[PBEsol, harmonic] RuOsB₂ (P6̄m2), element: Ru: lowest zone-centre optic phonon wavenumber calculated with PBEsol (negative when imaginary) = 171 cm-1, GGA-PBEsol frequency of the top Gamma-point phonon excluding the LO shift = 752 cm-1, minimum phonon wavenumber over wave vectors that double the unit cell (DFT-PBEsol, negative when imaginary) = 96 cm-1, largest imaginary phonon frequency from PBEsol (shown as negative, 0 if none) = 0 cm-1, highest phonon frequency calculated with PBEsol = 752 cm-1, centroid of the PBEsol phonon density of states = 393 cm-1
[PBEsol, harmonic] Sr2Y4As3 (P-3m1), element: Sr: lowest zone-centre optic phonon wavenumber calculated with PBEsol (negative when imaginary) = 32 cm-1, GGA-PBEsol frequency of the top Gamma-point phonon excluding the LO shift = 217 cm-1, minimum phonon wavenumber over wave vectors that double the unit cell (DFT-PBEsol, negative when imaginary) = 10 cm-1, largest imaginary phonon frequency from PBEsol (shown as negative, 0 if none) = 0 cm-1, highest phonon frequency calculated with PBEsol = 217 cm-1, centroid of the PBEsol phonon density of states = 133 cm-1
[PBEsol, harmonic] NbCoSn half-Heusler, element: Sn: lowest zone-centre optic phonon wavenumber calculated with PBEsol (negative when imaginary) = 212 cm-1, GGA-PBEsol frequency of the top Gamma-point phonon excluding the LO shift = 258 cm-1, minimum phonon wavenumber over wave vectors that double the unit cell (DFT-PBEsol, negative when imaginary) = 100 cm-1, largest imaginary phonon frequency from PBEsol (shown as negative, 0 if none) = 0 cm-1, highest phonon frequency calculated with PBEsol = 314 cm-1, centroid of the PBEsol phonon density of states = 196 cm-1
[PBEsol, harmonic] TiMoB4 (P6/mmm): lowest zone-centre optic phonon wavenumber calculated with PBEsol (negative when imaginary) = 190 cm-1, GGA-PBEsol frequency of the top Gamma-point phonon excluding the LO shift = 857 cm-1, minimum phonon wavenumber over wave vectors that double the unit cell (DFT-PBEsol, negative when imaginary) = 100 cm-1, largest imaginary phonon frequency from PBEsol (shown as negative, 0 if none) = 0 cm-1, highest phonon frequency calculated with PBEsol = 902 cm-1, centroid of the PBEsol phonon density of states = 505 cm-1
[PBEsol, harmonic] TaOsSb (F-43m), element: Sb: lowest zone-centre optic phonon wavenumber calculated with PBEsol (negative when imaginary) = 161 cm-1, GGA-PBEsol frequency of the top Gamma-point phonon excluding the LO shift = 201 cm-1, minimum phonon wavenumber over wave vectors that double the unit cell (DFT-PBEsol, negative when imaginary) = 93 cm-1, largest imaginary phonon frequency from PBEsol (shown as negative, 0 if none) = 0 cm-1, highest phonon frequency calculated with PBEsol = 244 cm-1, centroid of the PBEsol phonon density of states = 157 cm-1
[PBEsol, harmonic] La₃Ru (Pnma): lowest zone-centre optic phonon wavenumber calculated with PBEsol (negative when imaginary) = 12 cm-1, GGA-PBEsol frequency of the top Gamma-point phonon excluding the LO shift = 135 cm-1, minimum phonon wavenumber over wave vectors that double the unit cell (DFT-PBEsol, negative when imaginary) = 22 cm-1, largest imaginary phonon frequency from PBEsol (shown as negative, 0 if none) = 0 cm-1, highest phonon frequency calculated with PBEsol = 139 cm-1, centroid of the PBEsol phonon density of states = 73 cm-1
[PBEsol, harmonic] hexagonal Pd2Ge (P-62m): lowest zone-centre optic phonon wavenumber calculated with PBEsol (negative when imaginary) = 63 cm-1, GGA-PBEsol frequency of the top Gamma-point phonon excluding the LO shift = 239 cm-1, minimum phonon wavenumber over wave vectors that double the unit cell (DFT-PBEsol, negative when imaginary) = 33 cm-1, largest imaginary phonon frequency from PBEsol (shown as negative, 0 if none) = 0 cm-1, highest phonon frequency calculated with PBEsol = 272 cm-1, centroid of the PBEsol phonon density of states = 145 cm-1
[PBEsol, harmonic] Li₂FeIO₆ (R3̄): lowest zone-centre optic phonon wavenumber calculated with PBEsol (negative when imaginary) = 92 cm-1, GGA-PBEsol frequency of the top Gamma-point phonon excluding the LO shift = 593 cm-1, minimum phonon wavenumber over wave vectors that double the unit cell (DFT-PBEsol, negative when imaginary) = 88 cm-1, largest imaginary phonon frequency from PBEsol (shown as negative, 0 if none) = 0 cm-1, highest phonon frequency calculated with PBEsol = 660 cm-1, centroid of the PBEsol phonon density of states = 356 cm-1